pristine Ru(0001), reaction Ru(tmm)(CO)3 → Ru(tmm)(CO)2* + CO* (Ru(tmm)(CO)3 = tricarbonyl(trimethylenemethane)ruthenium) at a full inhibitor layer of (tert-butyl)(dimethylamino)dimethylsilane (bound by SiMe2(tBu)(NMe2) → SiC8H20N* + ½ H2; 1.9 per nm²), less one molecule per cell,, supercell area of 1.57 nm² by r2SCAN+rVV10 (remark: not checked against measurements) => reaction energy from the separated reactants to the adsorbed products -4.01 eV
a-HfO2 (F coverage: 6.7 nm⁻²), MoCl5 adsorbed on a full inhibitor layer of (dimethylamino)trimethylsilane (bound by SiMe3(NMe2) + F* → C2H6N* + SiC3H9F; 2.5 per nm²), supercell area of 1.19 nm² by transition-state theory on HSE06-D3(BJ)//r2SCAN+rVV10 (remark: not checked against measurements; one patch of a glass that a learned potential made; the slab has a lower form; with estimated vibrations) => molecular desorption activation energy from the local Arrhenius slope at 400 °C 1.07 eV, base-10 logarithm of the rate constant for desorption of the intact molecule in s⁻¹ at 250 °C 6.2, base-10 logarithm of the rate constant for desorption of the intact molecule in s⁻¹ at 400 °C 8.5, base-10 logarithm of the rate constant for desorption of the intact molecule in s⁻¹ at 550 °C 9.9
pristine Cu(110), reaction MoO2Cl2 → MoO2Cl* + Cl* at a full inhibitor layer of aniline (bound by aniline → C6H6N* + ½ H2; 3.7 per nm²), less one molecule per cell,, 1.08 nm² supercell, gas pressure 10 Pa by transition-state theory on optB88-vdW//r2SCAN+rVV10 (remark: not checked against measurements; an upper limit; with estimated vibrations) => base-10 logarithm of the per-site net rate in s⁻¹ at 250 °C, assuming no competing reactions 4.2, base-10 logarithm of the per-site net rate in s⁻¹ at 400 °C, assuming no competing reactions 4.1, base-10 logarithm of the per-site net rate in s⁻¹ at 550 °C, assuming no competing reactions 1.6
clean TiN (100) facet, reaction Cu(dmap)2 → Cu(dmap)* + dmap* (Cu(dmap)2 = bis(1-dimethylamino-2-propoxo)copper), supercell area of 1.78 nm² by r2SCAN+rVV10 (remark: this method missed its lab check on barriers; a higher saddle may lie on the way; a lower path may exist; a structure isn't fully relaxed; the adsorbed molecule has a nearly broken bond) => activation energy E_a referenced to the adsorbed state 0.78 eV
SiOCH model surface of methylated a-SiO2 (2.8 Si-CH3/nm², 1.4 OH/nm²), reaction O-H* + NiCp2 → O-Ni(C5H5)* + CpH (NiCp2 = bis(cyclopentadienyl)nickel), 1.45 nm² supercell, gas pressure 10 Pa by transition-state theory on ωB97M-V//r2SCAN+rVV10 (remark: r2SCAN+rVV10 missed its lab check on sticking probabilities; one patch of a glass that a learned potential made; the slab may have a lower form) => Arrhenius activation energy at 250 °C, relative to the adsorbed state 0.87 eV, decadic logarithm of the rate coefficient in s⁻¹ for reaction out of the adsorbed state at 250 °C 3.5, log10 of the backward rate constant (s⁻¹) at 250 °C 7.6, log10 of the probability of reaction per gas-surface collision at 250 °C -7.4
Si(100)-(2×1) surface with one NH2 and one H per dimer and all NH2 groups aligned on one side of the row, MoCl5 adsorbed on a full inhibitor layer of butanethiol (bound by BuSH + NH2* → C4H9S* + NH3; 3.4 per nm²), supercell area of 1.18 nm² by transition-state theory on optB88-vdW//r2SCAN+rVV10 (remark: not checked against measurements; with estimated vibrations) => molecular desorption activation energy from the local Arrhenius slope at 400 °C 0.72 eV, base-10 logarithm of the rate constant for desorption of the intact molecule in s⁻¹ at 250 °C 9.6, base-10 logarithm of the rate constant for desorption of the intact molecule in s⁻¹ at 400 °C 11.2, base-10 logarithm of the rate constant for desorption of the intact molecule in s⁻¹ at 550 °C 12.1
hydroxylated wz-ZnO(0001) slab with a bridging OH surface density of 5.6 nm⁻², reaction Hf(NMe2)4 → Hf(NMe2)3* + NMe2* (Hf(NMe2)4 = tetrakis(dimethylamido)hafnium) at a full inhibitor layer of butanethiol (bound by BuSH + OH* → C4H9S* + H2O; 5.5 per nm²), less one molecule per cell,, 1.44 nm² supercell, gas pressure 10 Pa by transition-state theory on r2SCAN+rVV10 (remark: not checked against measurements; a higher saddle may lie on the way; from a constrained structure, not a true saddle; the polar slab has an unscreened field; the top lies beyond the product, and no barrier on the way was located; with estimated vibrations) => log10 of the first-order pre-exponential factor for reaction of the adsorbed species in s⁻¹ at 250 °C 7.7
pristine Co(0001), reaction Mo(PhEt)2 → Mo(PhEt)* + PhEt* (Mo(PhEt)2 = bis(ethylbenzene)molybdenum), supercell area of 1.47 nm² by rev-vdW-DF2//r2SCAN+rVV10 (remark: r2SCAN+rVV10 missed its lab check on barriers; from a constrained structure, not a true saddle; the adsorbed molecule has a nearly broken bond) => activation energy E_a referenced to the adsorbed state 0.20 eV
bare W(110), reaction [C4H9S]* + HfCpCl3 → Cl* + [C4H9S]Hf(C5H5)Cl2 (HfCpCl3 = trichloro(cyclopentadienyl)hafnium) at a full inhibitor layer of butanethiol (bound by BuSH → C4H9S* + ½ H2; 6.1 per nm²), less one molecule per cell,, 1.48 nm² cell, gas at 10 Pa by transition-state theory on rev-vdW-DF2//r2SCAN+rVV10 (remark: not checked against measurements; from a constrained structure, not a true saddle; the reference layer relaxed to a lower form; the separated products may be too high; with estimated vibrations) => base-10 logarithm of the per-site net rate in s⁻¹ at 150 °C, assuming no competing reactions -19.8, base-10 logarithm of the per-site net rate in s⁻¹ at 250 °C, assuming no competing reactions -16.3, base-10 logarithm of the per-site net rate in s⁻¹ at 350 °C, assuming no competing reactions -14.0
rutile SnO2(110) terminated by 4.7 terminal and 4.7 bridging OH groups per nm², bis(ethylcyclopentadienyl)ruthenium adsorbed on a full inhibitor layer of (dimethylamino)trimethylsilane (bound by SiMe3(NMe2) + H* → SiC3H9* + C2H7N; 2.3 per nm²), less one molecule per cell,, supercell area of 1.29 nm² by HSE06-D3(BJ)//r2SCAN+rVV10 (remark: not checked against measurements; sensitive to the slab's thickness) => non-dissociative adsorption energy (negative if bound) -1.01 eV
a-Al2O3 with an OH site density of 7.2 sites/nm², trimethylindium adsorbed on a full inhibitor layer of aniline (bound by aniline + OH* → C6H6N* + H2O; 4.5 per nm²), 1.11 nm² supercell, gas pressure 10 Pa by transition-state theory on HSE06-D3(BJ)//r2SCAN+rVV10 (remark: not checked against measurements; one patch of a glass that a learned potential made; the slab has a lower form; with estimated vibrations) => log10 θ_eq of the intact molecule at 250 °C, neglecting reactions -8.0
pristine Ir(111), reaction MoCl5 → MoCl4* + Cl* at a full inhibitor layer of (dimethylamino)trimethylsilane (bound by SiMe3(NMe2) → SiC5H14N* + ½ H2; 1.9 per nm²), less one molecule per cell,, supercell area of 1.59 nm² by r2SCAN+rVV10 => Bader partial charge on the reacting Mo atom in the transition-state structure 1.61 e, Bader partial charge on the reacting Cl atom in the transition-state structure -0.45 e
wurtzite CoO(0001) with 5.7 bridging OH per nm² (a model of cobalt's native oxide), reaction [C6H6N]* + MoO2Cl2 → Cl* + [C6H6N]MoO2Cl at a full inhibitor layer of aniline (bound by aniline + OH* → C6H6N* + H2O; 3.6 per nm²), less one molecule per cell,, 1.40 nm² cell by rev-vdW-DF2//r2SCAN+rVV10 (remark: not checked against measurements; this method nearly closes the oxide's gap) => reaction energy from the separated reactants to the adsorbed products -1.65 eV
amorphous MoO3 with 4.1 OH per nm² (a model of molybdenum's native oxide), reaction [C2H5O]* + MoO2Cl2 → Cl* + [C2H5O]MoO2Cl at a full inhibitor layer of ethanol (bound by EtOH + OH* → C2H5O* + H2O; 3.4 per nm²), 1.46 nm² cell by rev-vdW-DF2//r2SCAN+rVV10 (remark: not checked against measurements; a structure isn't fully relaxed; from a constrained structure, not a true saddle; one patch of a glass that a learned potential made) => apparent activation energy relative to the separated reactants -0.23 eV, activation energy E_a referenced to the adsorbed state 0.41 eV
disordered RuO2 layer on Ru(0001), with 3.8 OH per nm² (a model of ruthenium's native oxide), carrying the product of O-H* + MoOCl4 → O-MoOCl3* + HCl, H2 adsorbed, 1.57 nm² supercell, gas pressure 10 Pa by transition-state theory on r2SCAN+rVV10 (remark: not checked against measurements; one patch of a glass that a learned potential made) => log10 θ_eq of the intact molecule at 250 °C, neglecting reactions -8.3
bare Mo(110), MoF6 adsorbed on a full inhibitor layer of aniline (bound by aniline → C6H6N* + ½ H2; 2.6 per nm²), 1.54 nm² cell by rev-vdW-DF2//r2SCAN+rVV10 (remark: not checked against measurements; the adsorbed precursor is ionized, so this holds only at about one per cell) => non-dissociative adsorption energy (negative if bound) -1.71 eV